{"compound": "tetragonal ordered CuS₀.₅Te₀.₅", "space_group": "I4̄2d", "system": "(110) facet, film 7.7 angstroms in thickness", "method": "WC", "N(E) within ~0.2 eV of E_F [states/eV per atom]": 0.515}
{"compound": "triclinic AlCo₃Si₅", "space_group": "P1̄", "system": "neutral Al vacancy defect, 36-atom supercell", "method": "PBEsol", "N(E) within ~0.4 eV of E_F [states/eV per atom]": 0.510}
{"compound": "hexagonal VTiC₂", "space_group": "P6₃/mmc", "system": "(112̄0) facet, film 7.4 angstroms in thickness", "method": "r2SCAN", "remark": "doubtful: the cells may be in different spin or electronic states, so their differences needn't come from the stated change", "N(E) within ~0.2 eV of E_F [states/eV per atom]": 0.375}
{"compound": "cubic In₄Rh₃La", "space_group": "Im3̄m", "method": "PBEsol", "N(E) within ~0.4 eV of E_F [states/eV per atom]": 1.163, "maximum phonon frequency at Γ (simulation cell) [cm^-1]": 232.3}
{"compound": "hexagonal PtSrSb", "space_group": "P6̄m2", "system": "neutral Sb vacancy defect, 24-atom supercell, elemental reference states", "method": "AM05", "formation energy [eV]": 3.1}
{"compound": "Ta6V7", "space_group": "R-3m", "method": "PBEsol", "remark": "without LO-TO splitting", "highest phonon wavenumber at q = 0 (without LO–TO splitting) [cm^-1]": 353}
{"compound": "hexagonal SnNiPd", "space_group": "P6̄2m", "method": "MACE-MPA-0 (machine-learned potential)", "mean atomic volume [Å³ per atom]": 16}
{"compound": "tetragonal TiZr₂GeO₈", "space_group": "I4̄", "method": "HSE06", "calculated largest spacing between adjacent energy levels near the Fermi level [eV]": 4.995, "calculated energy gap between occupied and unoccupied states [eV]": 4.995}
{"compound": "tetragonal USiS", "space_group": "P4/nmm", "system": "(100) facet, film 7.4 angstroms in thickness", "method": "PBEsol", "specific surface energy [J m-2]": 1.6}
{"compound": "3R-AlCuO₂", "system": "Ta-for-Cu substitution, 11.1% Ta-doped", "method": "r2SCAN", "unit-cell edge length a [Å]": 2.851, "lattice constant c [Å]": 17.24, "mean dopant–neighbour distance over the 2 closest atoms [Å]": 1.957, "atomic volume change ΔΩ/Ω_0 [%]": 2.203}
{"compound": "tetragonal ZnPd₆Nb", "space_group": "P4/mmm", "system": "neutral Zn vacancy defect, 32-atom supercell", "method": "PBEsol+DMFT", "largest screened d-shell local moment in the paramagnetic phase [μB]": 0.100, "maximum equal-time d-shell moment [μB]": 1.745}
{"compound": "tetragonal ordered GaAs₀.₂₅Sb₀.₇₅", "space_group": "P4̄m2", "system": "neutral native As interstitial, 32-atom supercell, elemental reference states", "method": "LDA", "formation energy [eV]": 2.6}
{"compound": "tetragonal LiFrPo", "space_group": "P4/nmm", "method": "PBEsol", "remark": "without LO-TO splitting", "highest phonon wavenumber at q = 0 (without LO–TO splitting) [cm^-1]": 289}
{"compound": "orthorhombic BeRbF₃", "space_group": "P2₁2₁2₁", "method": "r2SCAN+D3(BJ)", "E_f [eV per atom]": -3.4}
{"compound": "AuAg3", "space_group": "Cmcm", "system": "(001) surface, 7.1 Å film", "method": "TM", "remark": "doubtful: it includes the strain energy of another functional's geometry", "specific surface energy [J m-2]": 1.2}
{"compound": "BaZn", "space_group": "P63/mmc", "system": "(11-20) surface, 11.5 Å film", "method": "r2SCAN", "N(E) within ~0.2 eV of E_F [states/eV per atom]": 0.831}
{"compound": "triclinic Zn₃MgCd₄O₈", "space_group": "P1", "method": "HSEsol", "calculated E_g [eV]": 1.6}
{"compound": "cubic TiRb₂F₆", "space_group": "Fm3̄m", "system": "neutral native Ti interstitial, 36-atom supercell, elemental reference states", "method": "SevenNet-0 (machine-learned potential)", "formation energy [eV]": 1.3}
{"compound": "tetragonal Ni₂ZrSi₂", "space_group": "I4/mmm", "system": "Hf-for-Zr substitution, substituted fraction x = 1/5", "method": "r2SCAN", "unit-cell edge length a [Å]": 3.745, "lattice constant c [Å]": 9.636, "mean dopant–neighbour distance over the 16 closest atoms [Å]": 2.968, "atomic volume change ΔΩ/Ω_0 [%]": -0.318}
{"compound": "trigonal Tl₂Te", "space_group": "P3̄m1", "method": "HSE12s", "calculated E_g [eV]": 0.3}
{"compound": "cubic InCo₂Ta", "space_group": "Fm3̄m", "method": "PBEsol", "single-crystal elastic constant C44 [GPa]": 116.0, "maximum site-projected spin moment [μB]": 0.997, "Poisson's ratio (Hill)": 0.307}
{"compound": "trigonal Zn₅HgMg₂S₈", "space_group": "P3m1", "system": "neutral S vacancy defect (site 2 of 8), 64-atom supercell, elemental reference states", "method": "r2SCAN", "formation energy [eV]": 2.5}
{"compound": "tetragonal Ni₅ZrAs", "space_group": "P4/mmm", "system": "Ga-for-As substitution, substituted fraction x = 1/4", "method": "PBEsol", "ΔE_sub [eV]": 0.2}
{"compound": "orthorhombic CaSiN₂", "space_group": "Pna2₁", "system": "As-for-N substitution (site 2 of 2), substituted fraction x = 1/16", "method": "HSE06", "calculated largest spacing between adjacent energy levels near the Fermi level [eV]": 3.875, "calculated energy gap between occupied and unoccupied states [eV]": 3.875, "experimental value": "undoped CaSiN2 (orthorhombic, Pbca): optical gap 4.16 eV (approximate value, diffuse reflection spectrum)"}